Calculated properties

| crystal | space group | method | mean Bader basin volume V_Bader of La [Å^3] | mean Bader basin volume V_Bader of Pt [Å^3] | mean Bader basin volume V_Bader of Zn [Å^3] |
|---|---|---|---|---|---|
| La2PtZn3 | Pmm2 | r2SCAN | 22.9 | 27.4 | 21.0 |